Computed values

r²SCAN predicts that the (010) surface of SnSi2Ge3 in Imm2 (12.1 Å film, hydrogen-capped) has an ionization potential of 4.3 eV.
PBEsol+D3(BJ)+SOC gives a sheet of Ga2TeSe in R3m (1 layer) (remark: doubtful) an ionization potential of 5.1 eV.
HSE gives the GaAlSb$_2$(11-20) surface in R3m (4.4 Å thin film) an ionization potential of 5.4 eV.
PBE0@PBE predicts that the Na$_3$Cl$_2$Br(110) surface in I4/mmm (5.7 Å thin film) has an ionization potential of 8.0 eV.
HSE predicts that the Na$_3$In$_2$CoO$_6$(010) surface in C2/m (9.4 Å thin film) has an ionization potential of 5.6 eV.
GGA-PBEsol predicts that the AlInN$_2$(110) surface in P4/mmm (6.6 Å thin film) has an ionization potential of 3.7 eV.
GGA-PBE predicts that the Ta$_2$O$_5$(110) surface in Cmmm (11.1 Å thin film) has an ionization potential of 6.5 eV.
DFT-LDA predicts that an ultrathin sheet of SnSb$_2$Te$_4$ in R-3m (2 layers thick) has an ionization potential of 4.8 eV.
PBEsol+D3 predicts that the (11-20) surface of MgZn3S2Se2 in P3m1 (8.0 Å film) has an ionization potential of 5.9 eV.
GGA-PBE predicts that the In$_3$Ga$_2$As$_5$(100) surface in I-4m2 (4.3 Å thin film) has an ionization potential of 5.0 eV.
GGA-PBE gives an ultrathin sheet of Nb$_2$W$_2$Te$_3$Se$_5$ (remark: doubtful) an ionization potential of 5.2 eV.
PBE+D3(BJ) gives a sheet of Hf2ZrS3Se3 in Cm (1 layer) an ionization potential of 5.7 eV.
Experiment gives SnS (Pnma) an ionisation energy of 4.71 eV (single crystal, 300 K, XPS). GGA-PBE gives the α-SnS(010) surface in Pnma (6.0 Å thin film) an ionization potential of 5.1 eV.
PBEsol+D3(BJ) predicts that the wurtzite AlP(11-20) surface (13.5 Å thin film) has an ionization potential of 5.6 eV.
GGA-PBEsol gives the Al$_2$NP(11-20) surface in R3m (5.2 Å thin film) an ionization potential of 5.2 eV.
HSE06@PBE predicts that the Zn$_2$SeTe(11-20) surface in P3m1 (6.3 Å thin film) has an ionization potential of 6.2 eV.
SCAN predicts that the gamma-AlH$_3$(010) surface (7.3 Å thin film) (remark: doubtful: the cells may differ in a second way, such as a distortion that only some of them made, so their differences needn't come from the stated change) has an ionization potential of 7.4 eV.
GGA-PBE predicts that the (110) surface of 3C-SiC in F-43m (7.7 Å film, hydrogen-capped) has an ionization potential of 5.1 eV.
PBE+D3(BJ) predicts that an ultrathin sheet of 6R-PbI$_2$ (2 layers thick) has an ionization potential of 6.2 eV.
HSE03 gives a slab cut parallel to the (11-20) plane of InAlP$_2$ (t$_{film}$ ≈ 8 Å, surface ∥ parent {110}_cubic, outermost P → Sb) an ionization potential of 5.5 eV.
rev-vdW-DF2 predicts that an ultrathin sheet of GeSb$_2$Te$_4$ in R3m (1L) (remark: doubtful) has an ionization potential of 5.3 eV.
r²SCAN predicts that the AgAlS$_2$(11-20) surface in P3m1 (15.7 Å thin film) has an ionization potential of 6.0 eV.
GGA-PBE predicts that Pb4TeSSe2 (110) in P4mm (thickness t = 12.3 Å) has an ionization potential of 4.4 eV.
GGA-PBEsol gives the antifluorite K$_2$Te(111) surface (9.5 Å thin film) an ionization potential of 3.5 eV.
PBE0@PBE gives a sheet of InS in P63/mmc (3 layers) an ionization potential of 6.7 eV.
GGA-PBE gives the ScIn$_3$Te$_4$(100) surface in I-42m (12.4 Å thin film) an ionization potential of 4.9 eV.
DFT-LDA gives the InGaSb$_2$(100) surface in Pmn2$_1$ (8.8 Å thin film) an ionization potential of 5.0 eV.
GGA-PBEsol predicts that a (001) film of ZrO2 (about 8 Å thick) has an ionization potential of 7.2 eV.
r2SCAN+rVV10 gives a sheet of Ge2SeTe in Pmc21 (1 layer) (remark: doubtful) an ionization potential of 4.4 eV.
As measured, BaSe (cubic, Fm-3m) has an ionisation energy of 4.7 eV (298 K, photoelectric threshold). PBE+D3 predicts that the NaCl-type BaSe(110) surface (9.4 Å thin film) has an ionization potential of 4.0 eV.
GGA-PBEsol predicts that the Sn$_2$GeSeTe$_2$(11-20) surface in P3m1 (4.3 Å thin film) has an ionization potential of 4.8 eV.
HSE06@PBE predicts that the SnGe$_2$Te$_3$(010) surface in Cm (6.4 Å thin film) has an ionization potential of 4.8 eV.